Calculated properties

Compound	Case	Functional	Remark	Lattice thermal conductivity at 300 K (with only the defect's mass change) [W/(m K)]	Lattice thermal conductivity at 300 K (with only the defect's force-constant change) [W/(m K)]
zinc blende SiC	Be incorporated on the C sublattice, neutral, 2 unpaired electrons, 1e20 defects/cm³	HSE06 (partly with r2SCAN force constants) + T-matrix and Boltzmann transport	the same calculation in r2SCAN missed its lab check; leaves out scattering by the defect's spin or reorientation; may not be converged in the phonon mesh; from a small supercell, whose images affect the defect strongly	537	176